DFT results

La6W7O30 [R-3]
functional: a learned potential, on slabs that it relaxed and DFT didn't
area-weighted surface energy of the Wulff shape (MLIP-relaxed slabs, no DFT relaxation): 0.78 J m⁻²
percentage area of the dominant form in the equilibrium habit, from slabs optimised with a machine-learned interatomic potential and not DFT: 66 %
flatness of the Wulff construction from slabs optimized with a machine-learned interatomic potential and not with DFT: 1
equilibrium morphology elongation (slabs optimised with an ML potential, not with DFT): 1.7
sphericity of the equilibrium crystal shape from slabs relaxed with a machine-learning potential rather than DFT: 0.88

V8Sn2GdSbO28 [P-1, no. 2]
functional: r²SCAN
formation energy per atom: -2.40 eV/atom

AlLuTeS2 [R-3m, no. 166]
functional: HSE06+D3
volume: 25.5 Å^3/atom

Pd12Ag6Tl [R-3], (21-31) surface
functional: r²SCAN
specific surface energy: 1.38 J m⁻²

TcGe [P213, no. 198], (111) face
functional: r²SCAN
specific surface energy: 2.03 J m⁻²

TiSiS [P4/nmm, no. 129], (001) face
functional: r²SCAN
specific surface energy: 0.37 J m⁻²

Os2ZrSi2 [Pbcm, no. 57]
functional: r²SCAN
magnetization M: 0.00 Bohr magnetons per atom

Ta4Hf4GeSi8As3SeS3 [Cm, no. 8]
functional: r²SCAN
elongation of the equilibrium crystal habit: 1.09
flatness of the equilibrium crystal habit: 5.68
fraction of the Wulff shape covered by the predominant {hkl} family: 73 %
⟨γ⟩_Wulff: 0.60 J m⁻²
nanoparticle formation energy (size 5 nm): -0.703 eV/atom
Wulff shape sphericity Ψ: 0.57

FeRh3Zn2 [P-3m1], (10-13) surface
functional: r²SCAN
specific surface energy: 2.16 J m⁻²

SnAu2BaS4 [C2221, no. 20]
functional: r²SCAN
magnetization M: 0.00 Bohr magnetons per atom

Ga8Gd16O35 [P1, no. 1]
functional: r²SCAN
shear modulus: 56 GPa
tensile modulus: 146 GPa

Co5Na2O10 [P-1, no. 2]
functional: r²SCAN+U+rVV10
density: 4.46 g/cm³

CsRuIr2As3 [F222]
functional: r²SCAN
shear modulus: 24 GPa
tensile modulus: 61 GPa

Ga3Ni2 [P-3m1, no. 164], hydrogen interstitial
functional: r²SCAN
change in total magnetic moment of the cell on adding one H atom: 0.00 μ_B

WO3 [R3c, no. 161]
functional: r²SCAN
magnetization M: 0.00 Bohr magnetons per atom

Cu3RhMg2 [R-3m, no. 166], (0001) face
functional: r²SCAN
r2SCAN molecular adsorption energy of CH4: -0.10 eV